compound; symmetry; system; functional; remark; result
Al4 Cu1 Mo10 Rh1; I-42m; -; N12; -; density of states within about 0.4 eV of the Fermi energy 0.635 states/eV per atom
Co1 Cu3; Cmcm; spins up-down-up-down; r²SCAN; -; "density of states within about 0.4 eV of the Fermi energy 0.492 states/eV per atom; largest single-site spin moment (m_max) 1.683 Bohr magnetons"
ordered Ta1.5Nb0.5Si; Cmcm; -; HSE12s; -; density of states within about 0.4 eV of the Fermi energy 0.451 states/eV per atom
Cd6 Se5 Te1; P-3m1; -; rMS-RPBEl; -; density of states within about 0.4 eV of the Fermi energy 0.191 states/eV per atom
Cu5 Pt7; P3m1; on the lattice of Cu5Co7; GGA-PBEsol; -; density of states within about 0.4 eV of the Fermi energy 0.561 states/eV per atom
Ge1 Ni2 Si1 Zr1; I4mm; -; r²SCAN; -; density of states within about 0.4 eV of the Fermi energy 0.595 states/eV per atom
Fe10Si; C2/m; spins ferromagnetic; r²SCAN; -; "density of states within about 0.4 eV of the Fermi energy 0.567 states/eV per atom; spin polarization near the Fermi level -37.46 %; largest single-site spin moment (m_max) 2.645 Bohr magnetons"
Co1 In3; P42/mnm; -0.8% biaxial strain in the (100) plane; DFT-LDA; -; density of states within about 0.4 eV of the Fermi energy 0.461 states/eV per atom
ZrTi7S8; P-6m2; -; r²SCAN; doubtful: the average over energy may be far from the value at the Fermi level itself, and can even change the other way; density of states within about 0.4 eV of the Fermi energy 0.258 states/eV per atom
Ga6 Ge1 Pd8 Sn1; R3; +0.5% biaxial strain in the (0001) plane; GGA-PBEsol; -; "density of states within about 0.4 eV of the Fermi energy 0.216 states/eV per atom; total energy per atom referenced to zero strain 0.461 meV atom⁻¹; average of the two in-plane principal stresses (tension taken as positive) 1.076 GPa"
Co8 Nb2 Ta1 W1; P3m1; -; HSE; -; density of states within about 0.4 eV of the Fermi energy 0.735 states/eV per atom
Al1 Au6 Ga1 Sr4; Fmm2; -; HSE; -; density of states within about 0.4 eV of the Fermi energy 0.462 states/eV per atom
Cd2 Ge1 P4 Sn1; Ama2; -; GGA-PBEsol; -; density of states within about 0.4 eV of the Fermi energy 0.175 states/eV per atom
Al4 Cr1; I4/m; no spin; HSE; -; density of states within about 0.4 eV of the Fermi energy 0.381 states/eV per atom
Mo1 Pd3; Pm-3m; -; mBEEF; -; "density of states within about 0.4 eV of the Fermi energy 0.683 states/eV per atom; largest single-site spin moment (m_max) 1.914 Bohr magnetons"
Ge8 Pd3 Pt3; P2/m; -; GGA-PBEsol; -; density of states within about 0.4 eV of the Fermi energy 0.352 states/eV per atom
Cu3 Ta1; Pmmn; -; r²SCAN; -; density of states within about 0.4 eV of the Fermi energy 0.325 states/eV per atom
Al6 P1 Sb5; Pmmm; at 6 GPa; HSE; -; density of states within about 0.4 eV of the Fermi energy 0.377 states/eV per atom
UCoAl4; P-62m; +3% uniaxial strain along [0001], other dimensions held; r²SCAN; doubtful; "density of states within about 0.4 eV of the Fermi energy 0.609 states/eV per atom; spin polarization near the Fermi level 29.69 %; largest single-site spin moment (m_max) 2.060 Bohr magnetons; total energy per atom referenced to zero strain 8.962 meV atom⁻¹; uniaxial stress (tension positive) 5.701 GPa"
In3S4; Fd-3m; -1% biaxial strain in the (001) plane; AM05; -; density of states within about 0.4 eV of the Fermi energy 0.333 states/eV per atom
O2 Sc3 Sn1; P63/mmc; +1.5% shear strain between [0001] and [1-100]; r2SCAN+SOC; -; density of states within about 0.4 eV of the Fermi energy 0.460 states/eV per atom
Co4 Ni1 Si4 V3; Pm; -; WC; doubtful; "density of states within about 0.4 eV of the Fermi energy 0.924 states/eV per atom; spin polarization near the Fermi level 6.02 %; largest single-site spin moment (m_max) 0.968 Bohr magnetons"
Au15 Pt1; P-6m2; -; GGA-PBEsol; -; density of states within about 0.4 eV of the Fermi energy 0.330 states/eV per atom
Al3 C2 P2 V1; P-3m1; -; GGA-PBEsol; -; density of states within about 0.4 eV of the Fermi energy 0.357 states/eV per atom
Al5 Co6 Ga1; Cmmm; -0.5% biaxial strain in the (001) plane; optPBE-vdW; -; density of states within about 0.4 eV of the Fermi energy 0.512 states/eV per atom
MnPd5Ni6; Pmm2; -; r²SCAN; -; "density of states within about 0.4 eV of the Fermi energy 1.050 states/eV per atom; spin polarization near the Fermi level -63.69 %; largest single-site spin moment (m_max) 3.688 Bohr magnetons"
Ag4 Sc1 Sr2 Y1 Zn4; C2/m; -; r2SCAN+SOC; -; density of states within about 0.4 eV of the Fermi energy 0.711 states/eV per atom
Co1 Ir2 Pt1; P4mm; spins 90° spiral; r²SCAN; -; "density of states within about 0.4 eV of the Fermi energy 1.030 states/eV per atom; largest single-site spin moment (m_max) 1.945 Bohr magnetons"
Ag4 Se8 Sn3; R-3m; -2.4% biaxial strain in the (11-20) plane; OFR2; -; density of states within about 0.4 eV of the Fermi energy 0.297 states/eV per atom
Ir2 Ti1; I41/amd; on the lattice of TiCo2; TASK; -; density of states within about 0.4 eV of the Fermi energy 0.431 states/eV per atom
As1 O2; Pmna; at 1.5 GPa; rev-vdW-DF2; -; density of states within about 0.4 eV of the Fermi energy 0.042 states/eV per atom
W10O29; P2/m; +1.2% shear strain between [001] and [010]; HSE; -; "density of states within about 0.4 eV of the Fermi energy 0.086 states/eV per atom; shear stress τ 0.731 GPa"